[PET-MAD-S 1.6 (machine-learned potential)] WMoSe4, sheet, -2% biaxial strain in its plane: energy difference ΔE with respect to the unstrained lattice = 11.87 meV per atom, mean in-plane 2D stress (positive = tensile) = -2.989 N/m
[r²SCAN] Ge5Si (space group P-3m1), under biaxial strain of -1% in the (0001) plane: energy difference ΔE with respect to the unstrained lattice = 3.132 meV per atom, ⟨σ∥⟩ (tension positive) = -2.104 GPa
[GGA-PBE] Cu15Al4 (space group P4/mmm), under biaxial strain of -3% in the (001) plane (remark: doubtful): energy difference ΔE with respect to the unstrained lattice = 11.68 meV per atom
[PET-OMat-S (machine-learned potential)] Cu5NiSn2 (space group Pm), -0.8% strain applied along the [001] axis: energy difference ΔE with respect to the unstrained lattice = 0.336 meV per atom, uniaxial stress σ (positive in tension) = -1.008 GPa
[GGA-PBE] LiNaClBr (space group R3m), -3% biaxial strain in the (0001) plane: energy difference ΔE with respect to the unstrained lattice = 6.490 meV per atom, ⟨σ∥⟩ (tension positive) = -1.653 GPa
[PET-MAD-S 1.6 (machine-learned potential)] fluorite calcium difluoride, under biaxial strain of -1% in the (111) plane: energy difference ΔE with respect to the unstrained lattice = 1.005 meV per atom, ⟨σ∥⟩ (tension positive) = -1.261 GPa
[PET-OMat-S (machine-learned potential)] FeRhPtAl (space group Pmmm), uniaxial strain ∥ [010]: +3%, transverse dimensions constant: energy difference ΔE with respect to the unstrained lattice = 10.57 meV per atom, uniaxial stress σ (positive in tension) = 7.936 GPa
[PET-OMAD-S (machine-learned potential)] Li8S3O (space group Pm-3m), +0.75% biaxial strain in the (001) plane: energy difference ΔE with respect to the unstrained lattice = 0.508 meV per atom, ⟨σ∥⟩ (tension positive) = 0.814 GPa
[PET-OMat-S (machine-learned potential)] ordered AgCl0.6I0.4 (space group Immm), under biaxial strain of +1% in the (001) plane: energy difference ΔE with respect to the unstrained lattice = 0.565 meV per atom, ⟨σ∥⟩ (tension positive) = 0.368 GPa
[GGA-PBEsol] ordered In0.5Al1.5O3 (space group R3), under biaxial strain of +1% in the (0001) plane: energy difference ΔE with respect to the unstrained lattice = 2.679 meV per atom, ⟨σ∥⟩ (tension positive) = 4.815 GPa
[PET-OMat-S (machine-learned potential)] YScAlN3 (space group Imm2), -1% biaxial strain in the (010) plane: energy difference ΔE with respect to the unstrained lattice = 2.892 meV per atom, ⟨σ∥⟩ (tension positive) = -4.087 GPa
[PET-OMat-S (machine-learned potential)] Ni4AuCuSn2 (space group R-3m), -1.5% strain applied along the [11-20] axis: energy difference ΔE with respect to the unstrained lattice = -0.300 meV per atom, uniaxial stress σ (positive in tension) = 0.450 GPa